DFT results

HfGaIr2 (space group No. 225), using the HfMnIr2 cell parameters; CHGNet 0.3.0 (machine-learned potential); single-crystal elastic constant C11 197.2 GPa; single-crystal elastic constant C12 226.6 GPa; single-crystal elastic constant C44 -95.73 GPa
ordered Sc0.75Al0.25N (space group No. 10), -0.75% equibiaxial strain in (100); mBJ; calculated direct gap Eg,dir 1.197 eV